Calculated properties

Mg1 Pb4 Se5 [C2/m, no. 12], neutral antisite magnesium on the lead sublattice (site 1 of 2), 30 atoms per supercell, pure elements as reference
functional: DFT (PBEsol)
defect formation enthalpy ΔHf: -1.25 eV

Mo5RuAl2 [P-4m2], neutral Al-on-Ru antisite, 32-atom cell, from the pure elements
functional: r2SCAN+rVV10
defect formation enthalpy ΔHf: 0.68 eV

Au1 In1 Sb1 [F-43m, no. 216], (110)-oriented surface, t_film = 11.8 Å
functional: r2SCAN meta-GGA
D(E) averaged from about 0.2 eV below to about 0.2 eV above EF: 0.489 states/eV per atom

Fr2 I5 Na3 [C2/m, no. 12], (010)-oriented surface, t_film = 9.9 Å
functional: HSE06 hybrid DFT
computed minimum direct band gap: 3.862 eV

In2 Ir1 Rh1 [P4/mmm, no. 123], neutral vacant rhodium site, 32 atoms per supercell, pure elements as reference
functional: r2SCAN meta-GGA
defect formation enthalpy ΔHf: 0.47 eV

Hf2Zr2Co2In5 [P2/m], neutral In-on-Hf antisite, 33-atom cell
functional: r2SCAN meta-GGA
D(E) averaged from about 0.4 eV below to about 0.4 eV above EF: 0.484 states/eV per atom

YAuAgAl [F-43m], neutral Y-on-Au antisite, 32-atom cell
functional: MGGAC
D(E) averaged from about 0.4 eV below to about 0.4 eV above EF: 0.356 states/eV per atom

In3Ga2Te3Se2 [I4/mmm]
functional: DFT (PBEsol)
bulk modulus B0: 54 GPa

PdAu9Ag2 [P4/mmm]
functional: HSE06 hybrid DFT
D(E) averaged from about 0.4 eV below to about 0.4 eV above EF: 0.224 states/eV per atom

As4 Cs4 Cu3 Ni1 [P1, no. 1]
functional: PET-OMat-S (machine-learned potential)
bulk modulus B0: 20 GPa

Al1 Pt1 U1 [P-62m, no. 189], neutral vacant platinum site (next to 6 Al and 3 U), 27 atoms per supercell
functional: DFT (PBEsol)
D(E) averaged from about 0.4 eV below to about 0.4 eV above EF: 1.904 states/eV per atom
spin polarization P close to the Fermi level: 58.83 %
total spin moment per cell: 18.23 Bohr magnetons
maximum site-projected spin moment: 1.861 Bohr magnetons

Ga2 Se1 Te1 [P3m1, no. 156], nanosheet, 3-layer-thick film
functional: rev-vdW-DF2
remark: doubtful
valence band maximum below the vacuum level: 4.71 eV